r2SCAN predicts that M'-ErTaO4 has an electronic contribution to the dielectric constant of 4.33, a lattice contribution to the permittivity ε_latt of 11.7, a refractive index (RI) of 2.08, a linear birefringence of 0.083, a below-gap reflectance of 0.123 and an optical polarizability of 9.01 Å³ per formula unit.

r2SCAN and HSE06 gives TaNb(PO4)3 [#161] (remark: has imaginary modes) an electronic contribution to the dielectric constant of 3.07, a refractive index (RI) of 1.75, a linear birefringence of 0.019, a below-gap reflectance of 0.075, an optical polarizability of 23.9 Å³ per formula unit and a max. polar LO freq. of 1240 cm-1.